Calculated properties

amorphous Si3N4 with 4.3 NH2 and 4.3 NH per 100 Å² of surface, reaction [C2H3O2]* + Ti(NMe2)4 → NMe2* + [C2H3O2]Ti(NMe2)3 (Ti(NMe2)4 = tetrakis(dimethylamido)titanium) at a full inhibitor layer of acetic acid (bound by AcOH + NH2* → C2H3O2* + NH3; 4.3 per nm²), simulation cell cross-section 1.16 nm² / r²SCAN+rVV10 (remark: not checked against measurements; its edge-sharing tetrahedra may be unusually reactive; one patch of a glass that a learned potential made; the slab has a lower form) / transition-state energy (relative to the separated reactants) 2.02 eV / activation barrier (from the adsorbed state) 2.89 eV / reaction energy (from the separated reactants to the adsorbed products) 0.54 eV / reaction energy (from the separated reactants to the separated products) -0.42 eV